Computed values

formula  space group  functional  remark  magnetization M [μB/atom]
Lu3NbO7  C222_1, #20  r2SCAN meta-GGA  -  0.0
Na4RuIr3Ge4  Pm, #6  r2SCAN meta-GGA  -  0.0
BiGaSn2O8  Immm, #71  r2SCAN meta-GGA  -  0.0
Cu18BeO  R3m, #160  r2SCAN meta-GGA  -  0.0
LuPt7  Fm-3m, #225  r2SCAN meta-GGA  -  0.0
TbPtGe  Pnma  r2SCAN meta-GGA  4f moments left out  0.0
CsLa3SnTe3  Pmmn, #59  r2SCAN+rVV10  -  0.0
Ta4Nb4NiBeSi2  P4, #75  r2SCAN meta-GGA  -  0.0
silver bismuthate  Pn-3, #201  r2SCAN meta-GGA  -  0.0
Fe2CoPb  Cmcm, #63  r2SCAN meta-GGA  -  1.9
AgMg26Se26At  F-43m, #216  HSEsol  -  0.0
Zr2SnO5  C2/c, #15  HSE06 hybrid DFT  -  0.0